Computed values

Crystal; Case; Functional; Remark; Lower limit of lg(r_TiN(100)/r_SiO2) at 150 °C; Lower limit of lg(r_TiN(100)/r_SiO2) at 250 °C; Lower limit of lg(r_TiN(100)/r_SiO2) at 350 °C; log10 of the TiN(100)/SiO2 uptake rate ratio, upper limit, at 150 °C; log10 of the TiN(100)/SiO2 uptake rate ratio, upper limit, at 250 °C; log10 of the TiN(100)/SiO2 uptake rate ratio, upper limit, at 350 °C
uncovered TiN(100) compared with amorphous SiO2 having an OH density of 4.1 nm⁻²; "initial uptake of tricarbonyl(trimethylenemethane)ruthenium after the inhibitor ethanol (100 Pa; a layer with a one-molecule gap in each cell wherever it stays), precursor partial pressure 10 Pa"; transition-state theory on optB88-vdW//r2SCAN+rVV10 (no better than guessing on published processes); "r2SCAN+rVV10 missed its lab check on sticking probabilities; first steps on ideal surfaces, not a film's selectivity; one patch of a glass that a learned potential made; the limits are for a further step that takes 1 s or no time; the reference surface relaxed to a lower form; the slab has a lower form; this approach missed its lab check on selectivity; uptake on TiN(100) may be too low"; -23.4; -21.4; -19.9; -14.5; -9.8; -6.3